First-principles data

## BeGeAs2 (I-42d), As vacancy
r²SCAN with HSE06 band edges results
E_ZPL (electron capture, initial charge 0): 0.72 eV
dFC (electron capture, initial charge state 0): 0.22 eV
mean phonon energy Eph for capture of an electron by the 0 charge state: 26 meV
lower bound on the Huang–Rhys factor S for electron capture in charge state 0: 8.3
classical barrier height Eb for radiationless electron capture at defect charge 0: 0.28 eV
emission peak energy for radiative electron capture in charge state 0: 0.50 eV

## (101)-oriented tetragonal Al₂GeTe surface (I4̄2d), terminated by half a layer of Al, with Te beneath
r²SCAN+rVV10 results
energy of occupied surface states above the valence band maximum: 0.32 eV
offset of the empty surface band minimum below the bulk CBM: 0.40 eV
half the trace of the surface stress tensor (tensile positive): 2.0 N/m

## Rb2C6O4Br2·2H2O (P21/c), (101) surface, ending in Rb (out of RbC2O2H) over Br, half a plane of H, O, C, C2O2H (out of RbC2O2H), RbC2O2H, C, O, Br, 2 H, Br, O, C, RbC2O2H and RbC2O2H, from the bulk band edges
HSE06 results
conduction band minimum below the vacuum level: 2.71 eV

## (010)-oriented orthorhombic BiSbO₃ surface (Pnnm), Bi-terminated, with O beneath, from the bulk band edges
r²SCAN+rVV10 results
conduction band minimum below the vacuum level: 1.83 eV

## cubic RuTaAs (F4̄3m), arsenic-site selenium
r²SCAN with HSE06 band edges results
trap level Et − Ev (+1/0): 1.32 eV
trap depth Ec − Et (+1/0): 0.00 eV

## (121)-oriented monoclinic Ga₂BaAs₂ surface (P2₁/c), Ga-terminated, with Ga and BaGaAs beneath
r²SCAN+rVV10 results
calculated surface bandgap Eg: 1.18 eV

## sulvanite NbCu₃Te₄, niobium-site vanadium
r²SCAN+rVV10 with HSE06 band edges results
number of unpaired electrons in the 0 charge state: 0.00
number of unpaired electrons in the -1 charge state: 1

## tetragonal TiPdO₄ (I4₁md), titanium-site aluminum
r²SCAN with HSE06 band edges results
remark: further charges may be stable
trap level Et − Ev (0/-1): 0.12 eV
trap depth Ec − Et (0/-1): 2.04 eV

## tetragonal Mo₅As₄ (I4/m)
r²SCAN results
E_f: -0.32 eV atom⁻¹

## AgGaTe2 (I-42d), (101) surface, ending in Te over Ga and, on the other side, ending in Ag over Te
r²SCAN+rVV10 results
average surface energy: 0.43 J/m2
half the trace of the mean surface stress tensor (tensile positive): 0.1 N/m

## (101̄1)-oriented delafossite NiAgO₂ surface (R3̄m), Ag-terminated, with O beneath and, on the other side, O-terminated, with Ni beneath
r²SCAN results
average surface energy: 1.47 J/m2
half the trace of the mean surface stress tensor (tensile positive): 2.4 N/m

## CaAl2Si2-type BaCd2As2 (P-3m1), Cd on Ba's site, in the growth that favours it most
r²SCAN+rVV10 with HSE06 band edges results
formation energy with the Fermi level at midgap: 0.51 eV

## (310)-oriented tetragonal MoNb₄Sb₄ surface (I4/m), terminated by Sb (out of NbSb), with Nb, Sb, Nb (out of NbSb) and Mo beneath
r²SCAN results
half the trace of the surface stress tensor (tensile positive): 0.8 N/m

## (011̄)-oriented wollastonite-type CaGeO₃ surface, O-terminated, with O and O beneath
r²SCAN results
energy of occupied surface states above the valence band maximum: 1.42 eV
offset of the empty surface band minimum below the bulk CBM: 0.39 eV
half the trace of the surface stress tensor (tensile positive): 0.2 N/m

## rutile TiO₂ (P4₂/mnm), oxygen-site carbon
r²SCAN with HSE06 band edges results
remark: further charges may be stable
ZPL energy for hole capture by the -2 charge state: 2.16 eV
lattice relaxation energy for hole capture by the -2 charge state: 0.70 eV
average phonon energy ⟨ħω⟩ for hole trapping at a defect of charge -2: 68 meV
Huang–Rhys factor (lower bound) for hole capture in the -2 charge state: 10.3
classical barrier ΔEb for non-radiative hole capture in the -2 charge state: 0.76 eV
emission peak energy for radiative hole capture in charge state -2: 1.46 eV

## tetragonal CuLaOSe (P4/nmm), oxygen-site vacancy
r²SCAN with HSE06 band edges results
remark: further charges may be stable
number of unpaired electrons in the +2 charge state: 0.00
number of unpaired electrons in the +1 charge state: 1
number of unpaired electrons in the 0 charge state: 0.00